DFT results

Crystal, Symmetry, Functional, Incompressibility [GPa]
ZnBe4O5, P2_1, DFT (r2SCAN), 206